Relaxed structures from a DFT study of an N vacancy near the interface of Si3N4 on the polar faces of GaN

They can include metastable forms and reference structures, such as a clean host or a free molecule. Learned potentials proposed many of the starting structures, and made any amorphous part.

A periodic cell (Ga75H21N145Si50, net moment 1 μB), relaxed in r2SCAN:
291
Lattice="11.4786 0 0 -0.4415 11.4701 0 -0.2932 -0.2245 23.9293" pbc="T T T"
N 10.239 1.19 0.454
N 0.063 6.526 0.607
N 9.223 4.354 0.697
N 6.149 4.908 0.74
N 7.062 1.92 0.761
N 3.906 2.638 0.809
N 3.1 5.724 0.849
N 10.601 9.575 0.8
N 1.767 0.376 0.864
N 0.82 3.491 0.865
N 8.345 7.303 0.9
N 5.306 8.025 0.92
N 2.219 8.807 0.859
N 7.473 10.353 0.869
N 4.39 11.123 0.934
Ga 8.799 2.451 1.272
Ga 9.289 10.918 1.309
Ga 0.462 1.61 1.395
Ga 5.751 3.103 1.419
Ga 4.788 6.219 1.417
Ga 1.831 6.975 1.386
Ga 10.176 7.785 1.37
Ga 0.893 10.129 1.41
Ga 6.652 0.24 1.472
Ga 2.642 4.035 1.462
Ga 10.992 4.794 1.461
Ga 7.87 5.508 1.456
Ga 7.041 8.585 1.514
Ga 3.967 9.285 1.526
Ga 3.406 0.891 1.561
N 8.826 2.478 3.278
N 10.133 7.811 3.318
N 9.249 10.906 3.284
N 6.593 0.166 3.406
N 0.393 1.7 3.357
N 5.689 3.221 3.366
N 2.609 3.967 3.403
N 10.998 4.788 3.366
N 7.898 5.52 3.37
N 4.845 6.282 3.384
N 1.725 7.056 3.36
N 7.039 8.594 3.424
N 3.941 9.34 3.438
N 0.847 10.092 3.378
N 3.504 0.93 3.47
Ga 1.706 0.413 4.029
Ga 10.118 1.206 3.996
Ga 7.052 1.969 3.984
Ga 0.84 3.473 4.014
Ga 9.234 4.241 3.998
Ga 6.13 4.999 4.024
Ga 3.055 5.776 3.993
Ga -0.024 6.568 4.023
Ga 8.373 7.311 4.01
Ga 2.152 8.831 4.037
Ga 10.557 9.616 3.98
Ga 7.501 10.391 4.019
Ga 3.937 2.72 4.06
Ga 5.269 8.055 4.05
Ga 4.393 11.13 4.067
N 7.022 1.977 5.944
N 9.227 4.266 5.944
N 8.354 7.334 5.949
N 10.543 9.637 5.938
N 1.704 0.445 5.986
N 10.107 1.213 5.959
N 3.922 2.739 5.998
N 0.828 3.499 5.964
N 6.13 5.02 5.963
N 3.037 5.793 5.951
N -0.053 6.572 5.964
N 5.249 8.084 5.984
N 2.146 8.864 5.98
N 7.473 10.4 5.964
N 4.368 11.152 6.005
Ga 6.58 0.198 6.609
Ga 3.466 0.957 6.627
Ga 0.39 1.724 6.632
Ga 8.778 2.485 6.593
Ga 5.692 3.238 6.607
Ga 2.59 4.018 6.612
Ga 10.993 4.782 6.594
Ga 7.896 5.549 6.567
Ga 4.799 6.293 6.597
Ga 1.722 7.074 6.594
Ga 10.112 7.868 6.598
Ga 7.02 8.614 6.58
Ga 3.914 9.362 6.605
Ga 0.82 10.138 6.631
Ga 9.232 10.902 6.615
N 8.756 2.509 8.546
N 10.989 4.805 8.547
N 7.876 5.583 8.504
N 4.785 6.304 8.544
N 1.709 7.094 8.532
N 10.102 7.915 8.547
N 6.998 8.638 8.521
N 3.896 9.37 8.544
N 6.55 0.204 8.568
N 3.449 0.979 8.583
N 0.385 1.742 8.603
N 5.669 3.249 8.556
N 2.575 4.03 8.568
N 0.814 10.161 8.601
N 9.214 10.921 8.574
Ga 9.2 4.317 9.122
Ga -0.064 6.619 9.139
Ga 8.332 7.37 9.128
Ga 5.235 8.099 9.133
Ga 10.082 1.24 9.196
Ga 6.991 1.988 9.195
Ga 3.896 2.765 9.213
Ga 0.825 3.531 9.24
Ga 6.125 5.036 9.152
Ga 3.009 5.816 9.191
Ga 2.135 8.866 9.201
Ga 7.444 10.406 9.188
Ga 4.321 11.152 9.17
Ga 1.705 0.463 9.273
Ga 10.538 9.687 9.282
N 9.175 4.376 11.045
N 8.325 7.413 11.048
N 10.045 1.276 11.136
N 6.12 5.023 11.101
N 2.986 5.836 11.136
N -0.09 6.674 11.063
N 5.234 8.087 11.068
N 2.136 8.851 11.147
N 4.265 11.122 11.114
N 6.974 1.981 11.168
N 3.881 2.791 11.177
N 0.804 3.564 11.238
N 7.418 10.417 11.154
N 1.711 0.475 11.269
N 10.533 9.77 11.315
Ga 10.933 4.904 11.642
Ga 6.47 0.168 11.72
Ga 8.753 2.601 11.685
Ga 7.846 5.658 11.704
Ga 4.779 6.3 11.681
Ga 6.977 8.622 11.713
Ga 3.908 9.31 11.735
Ga 3.491 0.999 11.822
Ga 0.329 1.75 11.843
Ga 5.659 3.261 11.764
Ga 1.649 7.083 11.799
Ga 10.063 7.936 11.759
Ga 2.576 4.09 11.898
Ga 0.913 10.132 11.94
Ga 9.106 11.034 11.864
H 0.156 1.591 13.383
H 3.944 1.229 13.47
N 8.886 3.022 13.534
N 6.066 -0.04 13.551
N 10.742 5.253 13.575
N 8.017 5.825 13.625
N 4.973 6.187 13.577
N 6.933 8.356 13.618
N 1.347 7.185 13.724
N 9.933 7.862 13.678
N 4.006 8.744 13.732
N 5.544 3.215 13.835
N 2.905 4.342 13.773
N 1.527 9.892 13.834
N 8.949 0.074 13.912
H -0.066 4.589 13.99
H 6.512 3.456 14.076
Si 9.096 4.636 14.071
H 4.212 9.69 14.091
Si 8.32 7.455 14.172
Si 5.438 7.685 14.209
Si 4.514 4.731 14.295
Si -0.259 6.875 14.266
H 0.391 2.745 14.414
Si 2.321 8.407 14.445
Si 5.481 1.341 14.468
H 9.279 11.067 14.463
Si 6.917 11.211 14.639
Si 8.755 1.777 14.67
N 0.513 3.464 15.134
Si 0.74 10.678 15.054
N 7.171 1.426 15.242
Si 2.14 3.959 15.238
N 1.437 0.865 15.43
N 10.513 10.769 15.494
N 9.165 4.413 15.745
N 3.337 2.774 15.796
N 4.608 0.532 15.887
N 10.009 1.94 15.888
N 5.608 7.715 15.929
N 8.346 7.813 15.908
N 4.658 4.913 16.02
N -0.394 6.801 16.028
N 6.598 10.259 16.024
N 2.708 8.09 16.133
Si -0.205 0.878 16.19
Si 2.954 1.209 16.186
Si 10.577 3.549 16.157
H 8.969 5.189 16.359
N 1.95 5.257 16.425
Si 6.946 8.623 16.533
N 1.067 9.976 16.59
H 6.592 2.235 16.735
Si 4.585 3.402 16.818
Si 9.74 7.538 16.856
Si 4.25 7.96 16.901
Si 5.183 10.922 16.895
Si -0.534 10.211 17.09
Si 3.443 5.381 17.206
Si 0.542 5.824 17.188
N 5.942 2.628 17.448
Si 2.399 9.422 17.406
N 4.16 9.645 17.372
N 11.082 4.24 17.616
N 2.521 1.289 17.842
N 10.1 8.96 17.761
N 11.185 0.29 17.879
H 6.873 6.096 17.946
H 1.741 0.71 18.128
N 9.47 6.434 18.122
N 4.016 6.681 18.115
N 3.607 3.929 18.172
N 6.549 0.169 18.345
H 9.088 2.088 18.349
N 6.895 8.829 18.284
N 0.737 6.842 18.668
Si 6.017 1.716 18.89
Si 2.842 2.591 18.881
Si 8.011 6.047 18.878
Si 7.092 10.386 19.048
N 9.734 2.175 19.139
Si 10.134 3.871 19.079
Si 10.442 0.631 19.448
N 8.468 4.481 19.408
Si 10.705 6.461 19.373
Si 10.137 9.212 19.447
Si 1.91 10.059 19.655
N 8.902 10.611 19.697
N 4.296 1.915 19.761
Si 4.307 6.101 19.79
Si 6.486 8.158 19.948
N 0.1 9.949 19.884
N 3.885 10.463 20.019
N 1.625 2.922 20.054
N 5.489 4.772 20.138
N -0.383 4.907 20.071
N 6.623 2.478 20.298
N 7.602 6.92 20.343
Si 1.65 7.11 20.276
N 10.071 7.742 20.279
N 2.624 5.682 20.36
N 4.937 7.63 20.384
N 2.398 8.572 20.418
N 2.207 0.241 20.457
Si 7.217 4.078 20.468
N 6.681 9.766 20.605
Si 3.87 0.42 20.678
Si 5.046 3.195 20.706
Si 1.273 4.524 20.666
H -0.034 10.389 20.793
Si 3.979 9.004 20.906
N 11.082 0.893 21.123
Si 1.238 1.468 21.066
Si 8.132 10.18 21.426
Si 8.913 7.353 21.468
N 0.69 7.207 21.778
H 0.329 8.154 21.778
N 8.569 0.309 22.092
N 7.394 4.265 22.2
N 4.568 3.42 22.325
N 8.693 8.843 22.251
N 4.145 0.751 22.37
N 0.847 4.71 22.359
N 9.6 5.945 22.374
Si 9.95 1.259 22.534
N 10.192 3.003 22.537
H 5.386 5.964 22.51
H 7.739 0.579 22.624
N 1.736 2.156 22.574
N 4.191 9.31 22.555
Si -0.139 6.085 22.761
Si 9.006 4.335 22.866
Si 5.787 4.614 22.93
Si 3.467 2.246 23.033
Si 0.455 3.25 23.081
Si 4.008 10.777 23.184
H 10.214 9.322 23.707
H 8.02 7.152 23.815
H 4.931 7.946 23.833
H 2.014 8.573 23.77
H 7.148 10.023 23.785

A periodic cell (Ga75H21N145Si50, charge -1), relaxed in r2SCAN:
291
Lattice="11.4786 0 0 -0.4415 11.4701 0 -0.2932 -0.2245 23.9293" pbc="T T T"
N 10.198 1.233 0.488
N 0.023 6.562 0.607
N 9.188 4.391 0.729
N 7.053 1.994 0.847
N 3.869 2.655 0.813
N 6.109 4.949 0.756
N 2.189 8.834 0.837
N 10.579 9.6 0.798
N 1.71 0.415 0.895
N 0.781 3.533 0.882
N 3.07 5.746 0.864
N 8.316 7.323 0.922
N 5.287 8.062 0.897
N 7.497 10.383 0.949
N 4.394 11.154 0.914
Ga 8.779 2.496 1.301
Ga 9.279 10.947 1.317
Ga 6.607 0.266 1.423
Ga 0.435 1.651 1.406
Ga 5.702 3.138 1.422
Ga 2.622 4.045 1.447
Ga 4.758 6.272 1.399
Ga 1.809 7.017 1.351
Ga 10.144 7.817 1.366
Ga 3.949 9.374 1.43
Ga 0.88 10.152 1.38
Ga 3.419 0.848 1.479
Ga 10.963 4.838 1.463
Ga 7.826 5.535 1.467
Ga 7.013 8.625 1.505
N 8.823 2.502 3.31
N 1.704 7.077 3.346
N 10.112 7.832 3.321
N 9.248 10.93 3.304
N 6.586 0.196 3.414
N 3.487 0.946 3.439
N 0.371 1.73 3.372
N 5.662 3.249 3.381
N 2.588 3.987 3.4
N 10.977 4.816 3.373
N 7.876 5.538 3.386
N 4.827 6.307 3.379
N 7.022 8.611 3.429
N 3.927 9.357 3.401
N 0.83 10.106 3.369
Ga 1.702 0.433 3.985
Ga 10.107 1.224 4.006
Ga 7.031 1.987 3.96
Ga 3.912 2.724 4.035
Ga 0.824 3.499 4.003
Ga 9.217 4.265 4
Ga 6.103 5.021 4.018
Ga 3.037 5.796 3.961
Ga -0.037 6.595 4.011
Ga 8.349 7.331 4.002
Ga 5.243 8.086 4.021
Ga 2.153 8.853 3.998
Ga 10.548 9.635 3.969
Ga 7.481 10.417 3.993
Ga 4.38 11.148 4.017
N 7.014 1.992 5.941
N 3.026 5.8 5.935
N 8.342 7.339 5.948
N 10.53 9.642 5.933
N 1.692 0.454 5.964
N 10.096 1.222 5.97
N 3.908 2.747 5.987
N 0.816 3.512 5.959
N 9.215 4.278 5.95
N 6.119 5.03 5.963
N -0.066 6.58 5.959
N 5.239 8.092 5.972
N 2.138 8.87 5.959
N 7.465 10.408 5.956
N 4.358 11.161 5.982
Ga 6.569 0.207 6.579
Ga 3.459 0.96 6.595
Ga 0.385 1.732 6.611
Ga 8.765 2.494 6.587
Ga 5.678 3.244 6.59
Ga 2.582 4.024 6.592
Ga 10.982 4.788 6.585
Ga 7.883 5.556 6.562
Ga 4.787 6.303 6.575
Ga 1.715 7.082 6.566
Ga 10.099 7.873 6.583
Ga 7.009 8.623 6.56
Ga 3.907 9.374 6.575
Ga 0.813 10.145 6.593
Ga 9.22 10.907 6.601
N 8.754 2.506 8.545
N 5.665 3.245 8.548
N 10.98 4.795 8.541
N 7.872 5.575 8.504
N 4.783 6.295 8.529
N 1.702 7.083 8.51
N 10.091 7.904 8.535
N 6.999 8.633 8.509
N 3.896 9.368 8.521
N 6.55 0.203 8.552
N 3.449 0.974 8.556
N 0.38 1.742 8.583
N 2.57 4.024 8.554
N 0.806 10.152 8.564
N 9.207 10.916 8.566
Ga 9.195 4.311 9.128
Ga 6.121 5.029 9.149
Ga -0.073 6.607 9.117
Ga 8.324 7.36 9.125
Ga 5.234 8.091 9.104
Ga 1.702 0.454 9.231
Ga 10.084 1.234 9.179
Ga 6.99 1.985 9.181
Ga 3.891 2.755 9.2
Ga 0.824 3.525 9.229
Ga 3.007 5.809 9.169
Ga 2.132 8.86 9.156
Ga 10.535 9.674 9.248
Ga 7.436 10.402 9.175
Ga 4.32 11.152 9.151
N -0.106 6.647 11.038
N 8.318 7.385 11.048
N 5.243 8.067 11.037
N 10.055 1.252 11.125
N 9.176 4.357 11.058
N 6.124 5.006 11.107
N 2.99 5.823 11.114
N 2.134 8.833 11.096
N 4.278 11.117 11.096
N 1.7 0.452 11.193
N 6.984 1.977 11.158
N 3.881 2.772 11.16
N 0.808 3.548 11.232
N 7.416 10.405 11.154
N 10.528 9.736 11.274
Ga 6.47 0.17 11.715
Ga 8.769 2.576 11.69
Ga 5.651 3.236 11.748
Ga 10.938 4.884 11.655
Ga 7.85 5.635 11.736
Ga 4.78 6.29 11.672
Ga 1.636 7.065 11.741
Ga 10.056 7.909 11.75
Ga 6.977 8.6 11.708
Ga 3.912 9.299 11.668
Ga 3.461 0.97 11.838
Ga 0.349 1.721 11.825
Ga 9.126 11 11.819
Ga 2.589 4.076 11.89
Ga 0.903 10.124 11.885
H 3.659 1.106 13.406
H 0.233 1.514 13.363
N 8.991 2.952 13.542
N 6.157 0.065 13.569
N 10.762 5.24 13.591
N 4.993 6.179 13.568
N 6.945 8.329 13.614
N 4.036 8.74 13.64
N 8.043 5.774 13.672
N 1.329 7.171 13.655
N 9.923 7.849 13.663
N 1.543 9.887 13.723
N 2.928 4.354 13.76
N 5.594 3.195 13.87
N 9.069 -0.027 13.956
H 6.56 3.502 14.047
H -0.038 4.577 14.008
H 4.211 9.682 14.023
Si 9.144 4.579 14.097
Si 8.327 7.435 14.201
Si 5.44 7.684 14.204
Si 4.523 4.739 14.315
Si -0.263 6.879 14.27
Si 2.333 8.398 14.29
H 0.471 2.672 14.442
H 9.357 10.903 14.445
Si 5.718 1.427 14.579
Si 8.925 1.712 14.702
Si 6.998 11.189 14.657
N 0.554 3.442 15.111
Si 1.136 10.69 15.122
Si 2.158 3.982 15.23
N 7.345 1.413 15.298
N 1.532 0.898 15.456
N 3.381 2.844 15.799
N 9.219 4.278 15.759
N -0.451 10.49 15.834
N 4.729 0.651 15.884
N 10.184 1.783 15.89
N 5.557 7.757 15.924
N 8.346 7.864 15.926
N 4.66 4.972 16.033
N -0.416 6.833 16.032
N 2.683 8.145 15.975
N 6.627 10.273 16.037
Si 3.043 1.275 16.189
Si 10.657 3.435 16.177
Si -0.046 0.713 16.324
H 9.046 5.042 16.402
N 1.921 5.293 16.396
Si 6.917 8.628 16.553
Si 2.463 9.715 16.746
H 6.645 2.355 16.852
Si 4.591 3.472 16.862
Si 9.745 7.615 16.901
Si 4.18 8.008 16.903
Si 5.228 10.979 16.897
Si 3.402 5.427 17.199
Si 0.496 5.812 17.191
N 4.124 9.727 17.26
N 5.937 2.696 17.515
Si -0.227 10.164 17.527
N 11.081 4.206 17.623
N 2.591 1.382 17.825
H 6.808 6.117 17.92
N 10.141 8.969 17.907
N 11.227 0.304 18.03
N 1.399 9.955 18.036
N 9.409 6.434 18.092
N 3.939 6.741 18.098
H 2.11 0.598 18.238
N 3.576 3.997 18.18
N 6.817 8.845 18.291
N 6.511 0.196 18.367
H 8.867 2.098 18.499
N 0.654 6.789 18.664
Si 5.946 1.736 18.948
Si 2.829 2.652 18.91
Si 7.942 6.07 18.86
Si 10.065 3.867 19.075
Si 7.045 10.395 19.08
N 9.639 2.186 19.158
N 8.398 4.502 19.393
Si 10.618 6.44 19.372
Si 10.36 0.651 19.513
Si 10.013 9.209 19.598
N 8.796 10.644 19.732
N 4.25 1.952 19.789
Si 4.23 6.119 19.803
Si 1.716 10.115 19.761
Si 6.37 8.167 19.968
N 3.684 10.479 19.985
N 1.579 2.965 20.058
N 11.008 4.893 20.085
N 5.424 4.785 20.154
Si 1.566 7.113 20.23
N -0.071 9.951 20.178
N 6.582 2.501 20.338
N 2.554 5.697 20.348
N 7.502 6.923 20.333
N 9.967 7.682 20.306
N 2.288 8.574 20.277
N 2.087 0.315 20.43
N 4.825 7.648 20.392
Si 7.154 4.115 20.479
N 6.579 9.768 20.605
Si 3.759 0.432 20.744
Si 1.206 4.549 20.672
Si 5.002 3.203 20.763
Si 3.816 9.03 20.941
H -0.257 10.489 21.017
Si 1.156 1.531 21.087
N 10.992 0.959 21.17
Si 8.808 7.335 21.487
Si 7.97 10.192 21.514
H 0.277 8.178 21.732
N 0.626 7.225 21.75
N 8.491 0.326 22.154
N 7.341 4.303 22.216
N 8.597 8.834 22.252
N 4.082 0.774 22.369
N 4.514 3.471 22.364
N 0.78 4.743 22.364
N 9.53 5.96 22.405
H 5.349 6.013 22.529
Si 9.856 1.298 22.568
N 1.665 2.194 22.593
N 10.125 3.037 22.578
N 3.943 9.343 22.565
H 7.62 0.526 22.672
Si -0.2 6.122 22.753
Si 8.948 4.357 22.894
Si 5.731 4.655 22.945
Si 3.441 2.218 23.029
Si 0.402 3.285 23.097
Si 4.615 10.821 23.073
H 2.046 8.662 23.749
H 10.182 9.342 23.706
H 7.989 7.172 23.838
H 4.898 7.994 23.806
H 6.985 10.18 23.873

A periodic cell (Ga75H21N145Si50, charge -1), relaxed in r2SCAN:
291
Lattice="11.4786 0 0 -0.4415 11.4701 0 -0.2932 -0.2245 23.9293" pbc="T T T"
N 10.237 1.211 0.482
N 0.061 6.54 0.609
N 9.233 4.373 0.712
N 6.145 4.932 0.747
N 3.908 2.644 0.817
N 2.225 8.821 0.847
N 10.62 9.583 0.808
N 1.748 0.401 0.905
N 7.09 1.985 0.859
N 0.818 3.51 0.877
N 3.104 5.733 0.867
N 8.355 7.308 0.917
N 5.326 8.045 0.915
N 4.43 11.144 0.939
N 7.542 10.363 0.958
Ga 8.82 2.48 1.293
Ga 9.32 10.931 1.326
Ga 6.653 0.253 1.427
Ga 0.468 1.633 1.411
Ga 5.738 3.127 1.43
Ga 2.655 4.031 1.449
Ga 4.794 6.256 1.4
Ga 1.844 7.004 1.359
Ga 10.18 7.802 1.369
Ga 3.987 9.361 1.439
Ga 0.917 10.139 1.393
Ga 3.454 0.839 1.492
Ga 11.002 4.818 1.462
Ga 7.866 5.518 1.456
Ga 7.052 8.608 1.515
N 8.854 2.496 3.31
N 10.14 7.824 3.325
N 9.278 10.922 3.313
N 6.616 0.188 3.422
N 0.399 1.722 3.379
N 5.688 3.243 3.388
N 2.613 3.981 3.404
N 11.006 4.808 3.373
N 7.905 5.53 3.379
N 4.852 6.299 3.383
N 1.731 7.071 3.353
N 7.051 8.603 3.439
N 3.952 9.351 3.413
N 0.858 10.099 3.381
N 3.513 0.941 3.451
Ga 1.728 0.426 3.997
Ga 10.134 1.218 4.013
Ga 7.059 1.981 3.96
Ga 3.937 2.719 4.043
Ga 0.849 3.491 4.009
Ga 9.244 4.258 4
Ga 6.13 5.016 4.02
Ga 3.063 5.79 3.968
Ga -0.011 6.588 4.016
Ga 8.377 7.323 4.006
Ga 5.268 8.079 4.026
Ga 2.178 8.848 4.011
Ga 10.576 9.628 3.979
Ga 7.509 10.411 4.002
Ga 4.407 11.142 4.025
N 7.03 1.992 5.943
N 3.041 5.803 5.943
N 10.55 9.643 5.945
N 1.709 0.454 5.977
N 10.114 1.222 5.979
N 3.923 2.748 5.996
N 0.832 3.512 5.967
N 9.233 4.28 5.952
N 6.135 5.033 5.967
N -0.047 6.582 5.966
N 8.362 7.342 5.953
N 5.254 8.094 5.978
N 2.153 8.872 5.972
N 7.483 10.408 5.965
N 4.373 11.161 5.992
Ga 6.584 0.208 6.584
Ga 3.473 0.961 6.606
Ga 0.402 1.731 6.624
Ga 8.781 2.494 6.589
Ga 5.695 3.246 6.591
Ga 2.598 4.028 6.6
Ga 10.999 4.793 6.59
Ga 7.899 5.56 6.563
Ga 4.801 6.306 6.584
Ga 1.731 7.086 6.581
Ga 10.118 7.876 6.594
Ga 7.023 8.624 6.566
Ga 3.922 9.374 6.586
Ga 0.83 10.147 6.614
Ga 9.237 10.908 6.612
N 8.758 2.514 8.546
N 5.67 3.253 8.548
N 10.991 4.809 8.546
N 7.877 5.587 8.504
N 4.786 6.307 8.538
N 1.711 7.099 8.526
N 10.104 7.919 8.548
N 6.999 8.641 8.516
N 3.897 9.374 8.535
N 6.553 0.208 8.557
N 3.452 0.982 8.571
N 0.389 1.746 8.6
N 2.577 4.036 8.561
N 0.815 10.164 8.593
N 9.216 10.923 8.576
Ga 9.201 4.321 9.118
Ga 6.124 5.038 9.145
Ga -0.06 6.623 9.135
Ga 8.332 7.375 9.123
Ga 5.235 8.103 9.123
Ga 10.085 1.243 9.188
Ga 6.991 1.99 9.183
Ga 3.897 2.767 9.201
Ga 0.829 3.535 9.232
Ga 3.01 5.821 9.185
Ga 2.139 8.871 9.191
Ga 7.443 10.411 9.18
Ga 4.322 11.156 9.158
Ga 1.71 0.464 9.262
Ga 10.541 9.691 9.277
N 9.173 4.376 11.041
N 8.322 7.413 11.044
N 10.043 1.275 11.13
N 6.117 5.02 11.097
N 2.983 5.837 11.132
N -0.093 6.673 11.059
N 5.229 8.084 11.062
N 2.132 8.851 11.14
N 4.263 11.121 11.103
N 6.97 1.981 11.158
N 3.876 2.789 11.164
N 0.802 3.563 11.231
N 7.412 10.417 11.151
N 1.707 0.471 11.251
N 10.528 9.769 11.312
Ga 10.932 4.903 11.642
Ga 6.463 0.171 11.716
Ga 8.75 2.6 11.679
Ga 7.843 5.657 11.701
Ga 4.776 6.297 11.681
Ga 6.971 8.619 11.71
Ga 3.905 9.31 11.731
Ga 3.483 0.996 11.829
Ga 0.331 1.746 11.834
Ga 5.651 3.254 11.757
Ga 1.646 7.085 11.799
Ga 10.059 7.933 11.759
Ga 2.575 4.088 11.896
Ga 0.912 10.132 11.939
Ga 9.1 11.034 11.861
H 3.85 1.188 13.436
H 0.169 1.573 13.371
N 6.063 -0.021 13.549
N 8.881 3.013 13.528
N 10.736 5.247 13.571
N 8.012 5.817 13.62
N 4.968 6.175 13.576
N 6.923 8.348 13.611
N 1.336 7.182 13.72
N 9.924 7.856 13.673
N 3.997 8.739 13.723
N 5.535 3.192 13.836
N 2.896 4.338 13.77
N 1.511 9.887 13.83
N 8.952 0.059 13.901
H -0.074 4.582 13.993
H 6.503 3.441 14.069
Si 9.091 4.628 14.069
H 4.201 9.68 14.095
Si 8.311 7.45 14.174
Si 5.428 7.678 14.211
Si 4.502 4.722 14.304
Si -0.268 6.869 14.27
H 0.388 2.731 14.417
Si 2.31 8.402 14.45
Si 5.519 1.347 14.505
H 9.281 11.056 14.466
Si 6.918 11.197 14.636
Si 8.765 1.767 14.666
N 0.504 3.461 15.126
Si 0.725 10.666 15.059
N 7.188 1.416 15.249
Si 2.131 3.953 15.24
N 1.427 0.852 15.431
N 10.499 10.758 15.5
N 9.158 4.399 15.74
N 3.328 2.766 15.787
N 4.612 0.535 15.882
N 10.013 1.929 15.877
N 5.594 7.708 15.926
N 8.333 7.805 15.905
N 4.646 4.899 16.024
N -0.412 6.788 16.025
N 6.592 10.25 16.018
N 2.698 8.082 16.128
Si -0.211 0.863 16.209
Si 2.945 1.203 16.185
Si 10.571 3.537 16.158
H 8.96 5.169 16.363
N 1.937 5.251 16.421
Si 6.933 8.612 16.541
N 1.053 9.954 16.586
H 6.59 2.244 16.779
Si 4.566 3.389 16.833
Si 9.724 7.527 16.863
Si 4.236 7.951 16.907
Si 5.182 10.916 16.907
Si -0.544 10.197 17.103
Si 3.427 5.369 17.218
Si 0.525 5.809 17.191
Si 2.386 9.421 17.422
N 4.148 9.643 17.359
N 5.917 2.615 17.471
N 11.068 4.223 17.616
N 2.514 1.287 17.835
N 10.083 8.948 17.766
N 11.173 0.278 17.885
H 6.856 6.074 17.941
N 9.448 6.415 18.117
N 4.005 6.671 18.116
H 1.781 0.667 18.153
N 3.58 3.913 18.17
N 6.871 8.814 18.281
N 6.535 0.154 18.352
H 9.032 2.067 18.417
N 0.713 6.82 18.657
Si 5.977 1.693 18.922
Si 2.838 2.567 18.906
Si 7.988 6.031 18.88
Si 10.117 3.853 19.088
Si 7.086 10.366 19.061
N 9.73 2.158 19.158
N 8.449 4.462 19.407
Si 10.684 6.447 19.373
Si 10.433 0.604 19.475
Si 10.116 9.208 19.46
Si 1.932 10.06 19.674
N 8.88 10.601 19.699
N 4.283 1.898 19.772
Si 4.292 6.09 19.81
N 0.082 9.95 19.877
Si 6.442 8.14 19.963
N 1.608 2.91 20.064
N 5.471 4.748 20.142
N -0.401 4.894 20.072
N 3.832 10.437 20.057
N 6.613 2.459 20.312
N 7.578 6.904 20.339
Si 1.631 7.092 20.268
N 10.046 7.729 20.273
N 2.182 0.246 20.447
N 2.602 5.662 20.352
N 4.902 7.612 20.408
N 2.374 8.542 20.387
Si 7.196 4.062 20.476
N 6.666 9.738 20.6
Si 5.032 3.168 20.737
Si 1.259 4.509 20.673
Si 3.841 0.394 20.771
H -0.035 10.371 20.797
Si 3.922 8.986 21.012
Si 1.224 1.456 21.093
N 11.062 0.883 21.151
Si 8.891 7.338 21.467
Si 8.075 10.157 21.48
N 0.669 7.193 21.765
H 0.34 8.151 21.778
N 8.555 0.288 22.125
N 7.385 4.26 22.207
N 4.553 3.441 22.345
N 8.674 8.813 22.264
N 4.147 0.751 22.392
N 0.828 4.707 22.363
N 9.587 5.936 22.377
Si 9.914 1.257 22.549
H 5.399 5.98 22.512
H 7.673 0.47 22.634
N 1.715 2.15 22.594
N 10.175 2.998 22.553
N 4.061 9.307 22.627
Si -0.153 6.084 22.76
Si 8.996 4.33 22.874
Si 5.774 4.622 22.934
Si 3.487 2.194 23.035
Si 0.449 3.245 23.09
Si 4.682 10.818 23.111
H 10.219 9.328 23.716
H 8.026 7.172 23.833
H 4.936 7.996 23.825
H 2.077 8.647 23.76
H 7.045 10.159 23.88
